Formula & System & Functional & Remark & Result \\
\hline
P-4m2 phase of GaAlAs$_2$ in which sulfur substitutes for 6.25% of the arsenic atoms (1.4×10²¹ dopants per cm³) & ordered alloy, periodic array of neutral dopants, at the undoped r2SCAN lattice, no spin-orbit coupling & r2SCAN meta-GGA & the same calculation in HSE06 missed its lab check & free-carrier optical mass for light polarised along c (rigid-band host, equal electron concentration) 0.409 m_0; m$_{opt}$,⊥c (undoped host, RBA, matched electron concentration) 0.348 m_0 \\
wurtzite CdS (P63mc) with Cl on 6.25% of the S sites (1.2×10²¹ cm⁻³) & periodic array of neutral dopants, at the undoped r2SCAN+rVV10 lattice, no spin-orbit coupling & TASK on r2SCAN geometries & the same calculation in HSE06 missed its lab check & free-carrier optical mass for light polarised along c (rigid-band host, equal electron concentration) 0.495 m_0; m$_{opt}$,⊥c (undoped host, RBA, matched electron concentration) 0.549 m_0 \\
Cl-doped anatase TiO$_2$ (I41/amd) with 0.781% of the O sites substituted (4.6×10²⁰ cm⁻³) & periodic array of neutral dopants, at the undoped r2SCAN lattice, site symmetry m, no spin-orbit coupling & LAK on r2SCAN geometries & the same calculation in HSE06 missed its lab check; another form is close in energy, and other methods may prefer it & free-carrier optical mass for light polarised along c (rigid-band host, equal electron concentration) 5.13 m_0; m$_{opt}$,⊥c (undoped host, RBA, matched electron concentration) 0.563 m_0 \\
Zn$_2$SnO$_4$ (P$_{4122}$) doped to 3.1×10²¹ cm⁻³ with W on the Zn sublattice (12.5% of sites) & periodic array of neutral dopants, site beside 6 O, at the undoped r2SCAN lattice, site symmetry 2, no spin-orbit coupling & HSE06 on r2SCAN geometries & this method missed its lab check & free-carrier optical mass for light polarised along c (rigid-band host, equal electron concentration) 0.556 m_0; m$_{opt}$,⊥c (undoped host, RBA, matched electron concentration) 0.573 m_0 \\
SnO$_2$ (space group P42/mnm) with 2.08% of the Sn atoms replaced by P (5.7×10²⁰ cm⁻³) & periodic array of neutral dopants, at the undoped r2SCAN lattice, no spin-orbit coupling & TASK on r2SCAN geometries & the same calculation in HSE06 missed its lab check & free-carrier optical mass for light polarised along c (rigid-band host, equal electron concentration) 0.317 m_0; m$_{opt}$,⊥c (undoped host, RBA, matched electron concentration) 0.383 m_0 \\
InGaZnO4 (R3m) with Ce on 11.1% of the Zn sites (1.4×10²¹ cm⁻³) & crystal with Ga and Zn in separate layers, periodic array of neutral dopants, at the undoped r2SCAN lattice, no spin-orbit coupling & LAK on r2SCAN geometries & the same calculation in HSE06 missed its lab check & free-carrier optical mass for light polarised along c (rigid-band host, equal electron concentration) 0.518 m_0; m$_{opt}$,⊥c (undoped host, RBA, matched electron concentration) 0.444 m_0 \\
ZnO (space group P63mc) doped with 2.6×10²¹ cm⁻³ Bi (6.25% of the Zn sublattice) & periodic array of neutral dopants, at the undoped r2SCAN lattice, no spin-orbit coupling & TASK on r2SCAN geometries & the same calculation in HSE06 missed its lab check & free-carrier optical mass for light polarised along c (rigid-band host, equal electron concentration) 0.545 m_0; m$_{opt}$,⊥c (undoped host, RBA, matched electron concentration) 0.567 m_0 \\
InGaZnO4 (R3m) with Ta on 11.1% of the Zn sites (1.4×10²¹ cm⁻³) & crystal with Ga and Zn in separate layers, periodic array of neutral dopants, at the undoped r2SCAN lattice, site symmetry m, no spin-orbit coupling & r2SCAN meta-GGA & the same calculation in HSE06 missed its lab check; another form is close in energy, and other methods may prefer it & free-carrier optical mass for light polarised along c (rigid-band host, equal electron concentration) 1.01 m_0; m$_{opt}$,⊥c (undoped host, RBA, matched electron concentration) 0.540 m_0 \\
α-Ga$_2$O$_3$ (R-3c) doped with Sn on 1.56% of the Ga sites (6.5×10²⁰ cm⁻³) & periodic array of neutral dopants, at the undoped r2SCAN lattice, no spin-orbit coupling & LAK on r2SCAN geometries & the same calculation in HSE06 missed its lab check & free-carrier optical mass for light polarised along c (rigid-band host, equal electron concentration) 0.389 m_0; m$_{opt}$,⊥c (undoped host, RBA, matched electron concentration) 0.371 m_0 \\
titanium-doped 2H-MoSe$_2$ (P63/mmc) at a doping level of 6.7×10²⁰ atoms/cm³ (4.17% Mo-site substitution) & bulk layered crystal, periodic array of neutral dopants, at the undoped r2SCAN+rVV10 lattice, no spin-orbit coupling & LAK on r2SCAN+rVV10 geometries & the same calculation in HSE06 missed its lab check & c-axis optical mass m*$_{opt}$ (undoped host, rigid bands, same hole concentration) 1.30 m_0; optical mass m*$_{opt}$ normal to c (undoped host, rigid bands, same hole concentration) 0.884 m_0 \\
α-Ga$_2$O$_3$ (R-3c) doped with F on 1.04% of the O sites (6.5×10²⁰ cm⁻³) & periodic array of neutral dopants, at the undoped r2SCAN lattice, no spin-orbit coupling & TASK on r2SCAN geometries & the same calculation in HSE06 missed its lab check & free-carrier optical mass for light polarised along c (rigid-band host, equal electron concentration) 0.401 m_0; m$_{opt}$,⊥c (undoped host, RBA, matched electron concentration) 0.382 m_0 \\
InAlP2 (P-4m2) with C on 6.25% of the P sites (1.4×10²¹ cm⁻³) & ordered alloy, periodic array of neutral dopants, at the undoped r2SCAN lattice, no spin-orbit coupling & r2SCAN meta-GGA & the same calculation in HSE06 missed its lab check & c-axis optical mass m*$_{opt}$ (undoped host, rigid bands, same hole concentration) 0.723 m_0; optical mass m*$_{opt}$ normal to c (undoped host, rigid bands, same hole concentration) 0.680 m_0 \\